Simulation summary

With DFT-PBEsol, we obtain for TiN ((001) biaxial strain, ε = -1.5%) a lowest zone-centre optic mode frequency (negative when imaginary) of 516.5 cm⁻¹.
With DFT-PBE, we obtain for GeTiO3 (No. 38) a lowest zone-centre optic mode frequency (negative when imaginary) of -167.2 cm⁻¹, a ⟨ε∞⟩ of 6.448 and a direction-averaged n(0) of 2.539.